When Au2Rh3IrLa4 (Cm, No. 8) is calculated with r²SCAN+SOC (remark: doubtful: it includes the strain energy of another functional's geometry), the E_mix (ref. La2Rh2Au and La2Ir2Au, both Cmmm) is 0.823 meV per atom.